DFT results

With MACE-MPA-0 (machine-learned potential), we obtain for MgCN$_2$ (R-3m) a cell volume per atom of 11.5 Å^3/atom.
Calculations on VTa3Nb2C3 (P3m1) with PET-OMat-S (machine-learned potential) yield a cell volume per atom of 13.6 Å^3/atom.
Calculations on Ti$_3$InZn$_2$ (P4/mmm) with PET-OMAD-S (machine-learned potential) yield a cell volume per atom of 16.0 Å^3/atom.
Calculations on CaAuAs (P-62m) with mBEEF yield a cell volume per atom of 21.0 Å^3/atom.